Computed values

magnesium indium aluminum oxide (MgInAlO₄) in Cm, #8, Si-for-Al substitution (4-fold site), 1 in 4 by LDA (remark: doubtful: it includes the strain energy of another functional's geometry) -> substitution energy 2.48 eV
Ag₂SiS₃ in Cmc2₁, #36, Fe-for-Si substitution, 1 in 6 by r2SCAN -> substitution energy 1.31 eV
uranium rhenium boride (UReB₃) in P6₃/mmc, #194, Sr-for-U substitution, 1 in 6 by LDA -> substitution energy 3.07 eV
La₃Pd₂Si₂N₃ in I4/mmm, #139, Al-for-Si substitution, 1 in 10 by MACE-MPA-0 (machine-learned potential) -> substitution energy 0.39 eV
Sn₅Ge₇Si₄ in P3m1, #156, Sb-for-Sn substitution (next to 3 Si and 1 Sn), 1 in 15 by PET-OMat-S (machine-learned potential) -> substitution energy 0.45 eV
magnesium copper phosphide (Mg₂Cu₃P) in P6₃/mmc, #194, As-for-P substitution, 1 in 6 by MACE-MPA-0 (machine-learned potential) -> substitution energy 0.16 eV
BaPtCu intermetallic in P6̄m2, #187, Ga-for-Pt substitution, 1 in 8 by r2SCAN (remark: doubtful) -> substitution energy 0.77 eV
MgCrFe2B4 in Pmmm, C substituting for B (3-fold site), 1 in 16 by r2SCAN (remark: doubtful: the cells may be in different spin or electronic states, so their differences needn't come from the stated change) -> substitution energy 1.72 eV
IrIn₃ intermetallic in P4₂/mnm, #136, Tl-for-In substitution (2-fold site), 1 in 24 by r2SCAN+SOC (remark: doubtful: it includes the strain energy of another functional's geometry) -> substitution energy 0.53 eV
dimagnesium silicate (Mg₂SiO₄) in P3̄m1, #164, H-for-O substitution (site 1 of 2), 1 in 24 by MACE-MPA-0 (machine-learned potential) -> substitution energy 6.03 eV
Sn3Ge13 in Cm, In substituting for Sn (site 1 of 3), 1 in 6 by AM05 (remark: doubtful: it includes the strain energy of another functional's geometry) -> substitution energy 0.37 eV
LaCoAl intermetallic in Pbcm, #57, Rh-for-Co substitution, 1 in 8 by r2SCAN -> substitution energy -1.69 eV